{"formula": "ordered Mg0.25Cd0.25Zn0.5Se", "sg": "I-42m, #121", "xc": "r2SCAN meta-GGA", "lattice constant a [Å]": 5.823, "lattice constant c [Å]": 11.81, "density [g/cm³]": 4.836, "mean distance to the nearest neighbour [Å]": 2.504}
{"formula": "La4Mg3Ga", "sg": "R-3m, #166", "case": "pressure: 3 GPa", "xc": "r2SCAN meta-GGA", "lattice constant a [Å]": 5.407, "lattice constant c [Å]": 26.55, "density [g/cm³]": 5.174, "mean distance to the nearest neighbour [Å]": 3.245, "shortest distance from Ga to its first shell of neighbours [Å]": 3.195, "longest distance from Ga to its first shell of neighbours [Å]": 3.277}